Calculated properties

[DFT-PBEsol] monoclinic PbCd2Se3(010) slab (C2/c), 6.2 Å slab: surface formation energy = 0.56 J/m^2
[r2SCAN+SOC] orthorhombic NbW4Mo2(100) slab (Fmm2), 7.9 Å slab (remark: doubtful: it includes the strain energy of another functional's geometry): surface formation energy = 3.81 J/m^2
[DFT-PBEsol] monoclinic YSc2N3(100) slab (P2_1/m), 11.3 Å slab: surface formation energy = 2.95 J/m^2
[EAM (force field)] tetragonal TaPt(110) slab (P4/mmm), 13.8 Å slab: surface formation energy = 1.99 J/m^2
[DFT (r2SCAN)] cubic Cs2UBr6(111) slab (Fm-3m), 6.4 Å slab (remark: doubtful: it includes the strain energy of another functional's geometry): surface formation energy = 0.01 J/m^2
[optB88-vdW] Fe5Ir (P4/mmm), (101) surface, 10.7 Å film (remark: doubtful: it includes the strain energy of another functional's geometry): surface formation energy = 2.96 J/m^2
[PET-OMat-S (machine-learned potential)] orthorhombic Li3ClI2(100) slab (Imm2), 6.4 Å slab: surface formation energy = 0.13 J/m^2
[DFT (r2SCAN)] tetragonal Cs4Cl3Br(100) slab (I4/mmm), 7.0 Å slab: surface formation energy = 0.10 J/m^2